First-principles data

[PBE] wurtzite MgO (remark: doubtful: it includes the strain energy of another functional's geometry): energy relative to the rocksalt structure = 70.31 meV/atom